| compound | symmetry | system | functional | remark | surface energy σ [J/m^2] |
|---|---|---|---|---|---|
| ScIn2AlN4 | R3m | (11-20) surface, 6.3 Å film | vdW-DF3-opt2 | doubtful: it includes the strain energy of another functional's geometry | 1.97 |
| In2Al2PAs3 | P3m1 | (11-20) surface, 10.3 Å film | HSE06 | - | 0.51 |
| orthorhombic Ni2Fe3(100) surface | Pmna, no. 53 | 6.0 Å slab | MACE-MPA-0 (machine-learned potential) | - | 2.10 |
| tetragonal SnAg(100) surface | I4/m, no. 87 | 10.6 Å slab | PET-OMat-S (machine-learned potential) | - | 0.47 |
| monoclinic Ta2TiC2(110) surface | C2/c, no. 15 | 8.8 Å slab | PBEsol | - | 3.66 |
| tetragonal Pt8Co(100) surface | I4/mmm, no. 139 | 4.1 Å slab | HSE06 | doubtful: it includes the strain energy of another functional's geometry | 2.09 |
| monoclinic Ti2AlKO6(100) surface | C2/c, no. 15 | 8.4 Å slab | r2SCAN | - | 1.38 |
| rhombohedral HfZnN2(11-20) surface | R-3m, no. 166 | 9.9 Å slab | PET-OMAD-S (machine-learned potential) | - | 1.29 |
| Y3PtIn5 | P-62m | (10-10) surface, 12.8 Å film | PET-OMat-S (machine-learned potential) | - | 0.87 |
| monoclinic Cu2Ag7(100) surface | C2/m, no. 12 | 17.3 Å slab | r2SCAN+SOC | doubtful: it includes the strain energy of another functional's geometry | 1.27 |
| tetragonal Al5Cu4Rh(110) surface | P4/m, no. 83 | 4.6 Å slab | vdW-DF-C09 | doubtful: it includes the strain energy of another functional's geometry | 2.04 |
| orthorhombic CrPdO4(100) surface | Cmmm, no. 65 | 9.4 Å slab | AM05 | doubtful: it includes the strain energy of another functional's geometry | 0.96 |
| rhombohedral Cd4MgSe2Te3(11-20) surface | R3m, no. 160 | 8.9 Å slab | HSE06 | - | 0.25 |
| hexagonal SnCu2Sr(11-20) surface | P63/mmc, no. 194 | 8.8 Å slab | PBEsol | - | 0.94 |
| orthorhombic CrGe2(001) surface | Pnma, no. 62 | 8.2 Å slab | PET-OMat-S (machine-learned potential) | - | 1.61 |
| 3R-AgScO2(11-20) surface | - | 8.0 Å slab | r2SCAN+D3(BJ) | - | 1.41 |
| rhombohedral Mo6Ta(0001) surface | R-3m, no. 166 | 12.7 Å slab | PBEsol | - | 3.59 |
| trigonal NbTa2CN2(11-20) surface | P3m1, no. 156 | 5.9 Å slab | HSE06 | doubtful: it includes the strain energy of another functional's geometry | 3.13 |
| rhombohedral Al5As3Sb2(11-20) surface | R3m, no. 160 | 4.1 Å slab | PBEsol | - | 0.57 |
| Hf3Ti2In | Cmmm | (010) surface, 13.2 Å film | r2SCAN | - | 2.16 |
| rhombohedral Nb3C2(0001) surface | R-3c, no. 167 | 15.0 Å slab | PBEsol | - | 3.49 |
| tetragonal Ni2PtCo(100) surface | I4/mmm, no. 139 | 7.2 Å slab | EAM (force field) | - | 2.35 |
| Mg2Cd3Se2Te3 | Imm2 | (100) surface, 8.9 Å film | PBEsol | doubtful: the cells may differ in a second way, such as a distortion that only some of them made, so their differences needn't come from the stated change | 0.31 |
| rhombohedral SnCdO3(11-20) surface | R3c, no. 161 | 11.1 Å slab | GAM | doubtful: it includes the strain energy of another functional's geometry | 0.91 |